Within DFT (r2SCAN), zinc incorporated on the aluminum sublattice in cubic AlSb (in the q = -1 charge state) is found to have a displacement of Zn from the lattice site of 0.00 Å.
Within DFT (r2SCAN), Zn on Si's site in diamond cubic Si (Fd-3m) (charge -2) is found to have a displacement of Zn from the lattice site of 0.01 Å.